Simulation summary

cubic Sc6Ga2C in Fm-3m was studied in r²SCAN, where its calculated bandgap equals 0.00 eV.

MnTi2S6 in C2/m was studied in HSE, where its calculated bandgap equals 0.60 eV.

Within HSE, cubic CePtSb in F-43m is found to have a calculated bandgap of 0.90 eV.

Within HSE, monoclinic CsZnTiCl6 in C2 is found to have a calculated bandgap of 2.84 eV.

Within HSE, BaSrMnSe3 in Pnma is found to have a calculated bandgap of 2.55 eV.

Within HSE, orthorhombic NaCuSe2 in Pnnm is found to have a calculated bandgap of 0.93 eV.

Within HSE, triclinic C11H11NO5Zn in P-1 is found to have a calculated bandgap of 4.45 eV.

orthorhombic LaAuS2 in Pnnm was studied in HSE, where its calculated bandgap equals 2.30 eV.